substitutional P on the S site in freestanding 1T-ZrS₂ monolayer by r2SCAN+rVV10 (remark: a lower bound, as the guest's own compounds aren't counted; not checked against measurements) → formation energy when neutral (Zr-rich, with P from black P) 0.45 eV, formation energy when neutral (S-rich, with P from black P) 3.04 eV
chlorine substituting for selenium in a free-standing black-phosphorus-like puckered SnSe monolayer by HSE (remark: depends on the cell's size; not checked against measurements) → formation energy when neutral (from Cl2 gas and solid Se) 0.43 eV
Al_S in free-standing monolayer 2H-WS₂ by r2SCAN+rVV10 (remark: not checked against measurements) → formation energy when neutral (from fcc Al and α-S) 4.24 eV
single-atom O adsorbate on free-standing penta-PdS₂ monolayer by rev-vdW-DF2 (remark: not checked against measurements) → formation energy when neutral (from O2 gas) -1.07 eV
MoS₂ (2H, freestanding monolayer, 2% biaxial compression) with Mo in place of one S atom by rev-vdW-DF2 (remark: not checked against measurements) → formation energy when neutral (from bcc Mo and α-S) 5.15 eV, formation energy when neutral (Mo-rich) 3.83 eV, formation energy when neutral (S-rich) 7.78 eV
vanadium on Se's site in free-standing monolayer 2H-WSe2 by rev-vdW-DF2 (remark: a lower bound, as the guest's own compounds aren't counted; not checked against measurements) → formation energy when neutral (W-rich, with V from bcc V) 3.32 eV, formation energy when neutral (Se-rich, with V from bcc V) 4.06 eV
As_Te in free-standing monolayer 2H-MoTe₂ by rev-vdW-DF2 (remark: a lower bound, as the guest's own compounds aren't counted; not checked against measurements) → formation energy when neutral (Mo-rich, with As from solid As) 0.60 eV, formation energy when neutral (Te-rich, with As from solid As) 0.86 eV
W on an outer site of N in free-standing monolayer WSi2N4 by HSE (remark: not checked against measurements) → formation energy when neutral (from bcc W and N2 gas) 8.71 eV
Ag adsorbed on free-standing single-layer h-BN by HSE (remark: not checked against measurements) → formation energy when neutral (from fcc Ag) 2.36 eV
interstitial of W within the atomic layer of unsupported monolayer 2H-WSSe (Janus) by rev-vdW-DF2 (remark: the same atoms are lower as another defect; not checked against measurements) → formation energy when neutral (from bcc W) 5.67 eV
single Cl adatom on a freestanding 1T-ZrSe₂ monolayer by rev-vdW-DF2 (remark: depends on the cell's size; not checked against measurements) → formation energy when neutral (from Cl2 gas) -0.37 eV
substitutional Si on the Sn site in freestanding 1T-SnS₂ monolayer by HSE (remark: a lower bound, as the guest's own compounds aren't counted; not checked against measurements) → formation energy when neutral (Sn-rich, with Si from diamond-structure Si) -0.08 eV, formation energy when neutral (S-rich, with Si from diamond-structure Si) -1.44 eV
an adatom of H on free-standing monolayer GaSe by rev-vdW-DF2 (remark: the same atoms are lower as another defect; not checked against measurements) → formation energy when neutral (from H2 gas) 1.82 eV
O-substitutional N in freestanding ML SnO by rev-vdW-DF2 (remark: not checked against measurements) → formation energy when neutral (from N2 gas and O2 gas) 4.16 eV
Ga-substitutional Cd in freestanding ML GaS by HSE (remark: not checked against measurements) → formation energy when neutral (from hcp Cd and solid Ga) 1.51 eV
interstitial Si inside the layer in free-standing monolayer 2H-MoSe2 by rev-vdW-DF2 (remark: the same atoms are lower as another defect; not checked against measurements) → formation energy when neutral (from diamond-structure Si) 3.22 eV
substitutional Pd on the Pt site in freestanding 1T-PtS₂ monolayer by HSE (remark: a hybrid suits the metal reservoir poorly; a lower bound, as the guest's own compounds aren't counted; not checked against measurements) → formation energy when neutral (Pt-rich, with Pd from fcc Pd) 0.80 eV, formation energy when neutral (S-rich, with Pd from fcc Pd) -0.64 eV
Se-substitutional N in freestanding ML InSe by r2SCAN+rVV10 (remark: not checked against measurements) → formation energy when neutral (from N2 gas and solid Se) 2.86 eV
Te_P in single-layer phosphorene without substrate by rev-vdW-DF2 (remark: not checked against measurements) → formation energy when neutral (from solid Te and black P) 1.22 eV, formation energy when neutral (with P from the monolayer itself and the rest from the elements) 1.32 eV
substrate-free 1L-GaTe with one adsorbed H atom by r2SCAN+rVV10 (remark: the same atoms are lower as another defect; not checked against measurements) → formation energy when neutral (from H2 gas) 1.78 eV
Ga on Ge's site in free-standing monolayer GeS (puckered) by HSE (remark: not checked against measurements) → formation energy when neutral (from solid Ga and diamond-structure Ge) 0.10 eV
Y replacing one Pd atom in isolated 1L pentagonal PdSe₂ by HSE (remark: a hybrid suits the metal reservoir poorly; not checked against measurements) → formation energy when neutral (from hcp Y and fcc Pd) -1.57 eV
an adatom of Bi on free-standing monolayer 1T-PtSe2 by HSE (remark: depends on the cell's size; a hybrid suits the metal reservoir poorly; not checked against measurements) → formation energy when neutral (from solid Bi) 1.60 eV